## ZrLi₂SeO₆ [R3, #146]
PET-OMat-S+D3(BJ) (machine-learned potential) results
mean atomic volume: 10.0 Å3/atom

## Al₅CuCrW [P4/mmm, #123]
GGA-PBE results
formation enthalpy: -0.12 eV/atom

## SiC [P6₃/mmc, #194]
GFN1-xTB (tight binding) results
total-energy difference E − E_R3m: 195.4 meV per atom

## RuNiSi4 [R-3m]
GGA-PBEsol results
formation enthalpy: -0.41 eV/atom

## Al₅CuCo [Cm, #8], -1% equibiaxial strain in (010)
LDA results
DOS within ~0.2 eV of E_F: 0.434 states/eV per atom

## Ti₂TaZrSi₄ [Cmmm, #65], -1.5% equibiaxial strain in (001)
GGA-PBEsol results
unit-cell edge length a: 7.236 Å
unit-cell parameter b: 8.797 Å
lattice parameter c: 3.821 Å
ρ: 6.558 g/cm^3
mean distance to the closest neighbouring atom: 2.623 Å
min. Ta–1NN distance: 2.593 Å

## PbSnNa₂I₆ [P4/mmm, #123]
GGA-PBEsol results
minimum optical phonon frequency ω_min at the Γ point (imaginary modes negative): -80.92 cm-1

## hexagonal close-packed Mo
GGA-PBE results
DOS within ~0.2 eV of E_F: 1.368 states/eV per atom
Fermi-surface average of v_F: 4.926 10⁵ m/s
E − E_bcc: 435.3 meV per atom